Computed values

## Si0.5Ge0.5(100) (2×1) with a single H on each atom of every dimer versus amorphous HfO2, 6.7 OH/nm², initial uptake of MoO2Cl2 with no inhibitor, gas-phase precursor at a pressure of 10 Pa
transition-state theory on rev-vdW-DF2//r2SCAN+rVV10 (no better than guessing on published processes) results
remark: this method missed its lab check on sticking probabilities; first steps on ideal surfaces, not a film's selectivity; one patch of a glass that a learned potential made; the limits are for a further step that takes 1 s or no time; this approach missed its lab check on selectivity
lower bound on log₁₀ of the uptake rate on H-passivated SiGe relative to that on HfO2 (T = 250 °C): -9.9
lower bound on log₁₀ of the uptake rate on H-passivated SiGe relative to that on HfO2 (T = 400 °C): -9.1
lower bound on log₁₀ of the uptake rate on H-passivated SiGe relative to that on HfO2 (T = 550 °C): -7.7
upper bound of the log10 uptake rate on hydrogen-terminated SiGe relative to HfO2 at 250 °C: -7.3
upper bound of the log10 uptake rate on hydrogen-terminated SiGe relative to HfO2 at 400 °C: -6.5
upper bound of the log10 uptake rate on hydrogen-terminated SiGe relative to HfO2 at 550 °C: -5.7